First-principles data

Co2Mn3O9 (P-1, #2) / r²SCAN+U / net magnetization: 0.00 μB per atom